Computed values

We ran HSE03 on TaTiSi (P4/mbm) (1 + 1 superlattice) and found that its near-Fermi-level density of states (DOS, window half-width ≈ 0.4 eV) is 0.497 states/eV per atom.
When Cu2Ni2InSb (Imm2) (1 + 1 superlattice) is calculated with vdW-DF-cx, the near-Fermi-level density of states (DOS, window half-width ≈ 0.4 eV) is 0.685 states/eV per atom.
We ran DFT (PBEsol) on AgAuIn4 (P-6m2) (3 + 3 superlattice) (remark: doubtful: the k-mesh, or the interpolation on it, may be too coarse) and found that its near-Fermi-level density of states (DOS, window half-width ≈ 0.4 eV) is 0.308 states/eV per atom.
We ran DFT-LDA on NiPtGe4 (P2_12_12) (2 + 2 superlattice) and found that its near-Fermi-level density of states (DOS, window half-width ≈ 0.4 eV) is 0.387 states/eV per atom.
When CdSc2O (R-3m) is calculated with hybrid DFT (HSE06), the near-Fermi-level density of states (DOS, window half-width ≈ 0.4 eV) is 0.438 states/eV per atom.
When CoNi3Se4 (P-43m) is calculated with DFT (PBEsol), the near-Fermi-level density of states (DOS, window half-width ≈ 0.4 eV) is 0.841 states/eV per atom, the degree of spin polarisation around EF is 8.93 %, the maximum local spin moment is 1.014 Bohr magnetons, the E_MCA (positive: easy axis, negative: easy plane) is 0.000 meV atom⁻¹, the uniaxial magnetocrystalline anisotropy constant Ku (positive for easy axis) is 0.000 MJ/m³ and the μ_orb of the most magnetic element is 0.037 Bohr magnetons.
We ran DFT (PBEsol) on Nb2Mo2C3 (R3m) (4 + 4 superlattice) and found that its near-Fermi-level density of states (DOS, window half-width ≈ 0.4 eV) is 0.414 states/eV per atom.
When Hf4ZnSn (P4/nmm) (2 + 2 superlattice) is calculated with DFT (PBEsol), the near-Fermi-level density of states (DOS, window half-width ≈ 0.4 eV) is 0.689 states/eV per atom, the G_VRH is 44.45 GPa, the Young's modulus E in the Hill approximation is 117.3 GPa, the ν (Hill average) is 0.320, the longitudinal wave velocity of the polycrystalline aggregate is 3.708 km/s and the S-wave velocity of the polycrystalline material is 1.908 km/s.